* Mg15ZnSn16O48 (#146), start: r²SCAN: GW (G₀W₀@r2SCAN) theoretical energy gap 5.27 eV
* Dion–Jacobson RbCa2Ta3O10: HSE theoretical energy gap 3.69 eV